Computed values

Task: estimate the r²SCAN+D3(BJ)-ATM result for vanadium(III) oxyfluoride(001) surface (P41212) (4.6-Å-thick slab).
Answer: surface energy 1.82 J/m²

Q: What does r2SCAN give for ordered SrS0.2Se0.8(100) surface (I4/mmm) (4.4-Å-thick slab)?
A: The surface energy is 0.70 J/m².

Task: estimate the LDA result for ordered Ca3Ga0.5Al0.5(100) surface (I4/mmm) (13.1-Å-thick slab) (remark: doubtful: it includes the strain energy of another functional's geometry).
Answer: surface energy 0.65 J/m²

Q: What does GAM give for the (100) surface of Pt8Ni (I4/mmm) (8.2 Å film) (remark: doubtful: it includes the strain energy of another functional's geometry)?
A: The surface energy is 1.82 J/m².

Q: What does PBEsol give for Pb3S2I2(001) surface (C2/m) (16.2-Å-thick slab)?
A: The surface energy is 0.07 J/m².

Task: estimate the PET-MAD-S 1.6 (machine-learned potential) result for TlCsTe(11-20) surface (P3m1) (7.5-Å-thick slab).
Answer: surface energy 0.18 J/m²

Task: estimate the SevenNet-0 (machine-learned potential) result for Al3RuTa2(10-10) surface (P63/mmc) (4.4-Å-thick slab).
Answer: surface energy 1.72 J/m²

Task: estimate the r2SCAN result for the (010) surface of La6GeTe3S2 (C2/m) (19.3 Å film).
Answer: surface energy 0.82 J/m²